Computed values

r2SCAN+rVV10 run on (101) surface of α-cristobalite SiO₂ with 4.9 Q³ silanols/nm², band of the O-H stretch of weakly hydrogen-bonded OH bonded to Si (the lower in wavenumber of 2 such; one mode per cell) at the reacting site before the step Zr-O-H* + HfCl4 → Zr-O-HfCl3* + HCl (earlier: ZrCl4 binds at O-H and loses Cl as HCl, then H2O replaces the grafted group's Cl with OH, releasing HCl (three times)), slab model with a cell area of 1.6 nm² (remark: such values missed their lab check in r2SCAN+rVV10) finished: ν̃_harm = 3688 cm⁻¹, harmonic wavenumber with deuterium substituted for hydrogen = 2687 cm⁻¹